First-principles data

YNi4Sb2 (P42/mnm); DFT-r2SCAN; nearest-neighbour spacing d(Ni–Ni): 2.48 Å; shortest Ni–Sb bond length: 2.53 Å; shortest Y–Sb bond length: 2.99 Å
La2Cu2Au (C2/m); DFT-r2SCAN; nearest-neighbour spacing d(Cu–Cu): 2.43 Å; shortest Cu–Au bond length: 2.62 Å; shortest La–Cu bond length: 3.11 Å
C15H15Br2NO4 (P-1); r2SCAN+rVV10; shortest C–H bond length: 1.07 Å; shortest C–O bond length: 1.21 Å; nearest-neighbour spacing d(C–C): 1.37 Å; shortest C–N bond length: 1.38 Å; shortest C–Br bond length: 1.89 Å
NaNd4N2I7 (Pna21); r2SCAN+rVV10; shortest Nd–N bond length: 2.30 Å; shortest Na–I bond length: 3.02 Å; shortest Nd–I bond length: 3.11 Å